DFT results

Crystal; Symmetry; Method; V/N [Å3/atom]
LiMgP; P63mc; r2SCAN meta-GGA; 18.0
Hf2Te5; R-3m; r2SCAN+rVV10; 31.9
BaVSe4; Pc; r2SCAN meta-GGA; 26.2
Pt3Ga5; P63/mmc; r2SCAN meta-GGA; 16.8
MnNb2N3; P63/mmc; r2SCAN meta-GGA; 10.4
GeTa2Te6; R-3m; r2SCAN+rVV10; 28.2
NbRuWTe6; P-1; r2SCAN+rVV10; 26.3
Ta2ON2; P2/m; r2SCAN meta-GGA; 11.5
BiPaNpO6; P3m1; HSE06 hybrid DFT; 13.6
La2VO5; P21/c; r2SCAN+U; 15.4
Ba5Ti4Ge(BO3)10; C2/c; r2SCAN+rVV10; 11.8
RuSbTe4; Pm; r2SCAN+rVV10; 27.8